BEEF-vdW gives Ba2AgAuPb12 (space group I4/mmm) (remark: doubtful: it includes the strain energy of another functional's geometry) an enthalpy of mixing ΔH_mix from the P4/mmm end members BaAgPb6 and BaAuPb6 of -0.332 meV atom⁻¹.